Simulation summary

trigonal RbMgInBr<sub>6</sub> [P312] was studied in DFT-HSE06 (remark: without LO-TO splitting), where its ω<sub>max</sub>(Γ) equals 249 1/cm.
Within BLYP, half-Heusler ZrRhBi (remark: without LO-TO splitting) is found to have an ω<sub>max</sub>(Γ) of 172 1/cm.
Within PET-OMat-S (machine-learned potential), Cu2InAlSe4 [I-42m] (remark: without LO-TO splitting) is found to have an ω<sub>max</sub>(Γ) of 351 1/cm.
monoclinic YNbO<sub>4</sub> (yttrium orthoniobate) [P2/c] was studied in SOGGA (remark: without LO-TO splitting), where its ω<sub>max</sub>(Γ) equals 797 1/cm. Experiment gives YNbO4 (M fergusonite (monoclinic), C2/c) a highest zone-centre phonon of 832 cm⁻¹ (Raman-active modes only, Raman spectroscopy).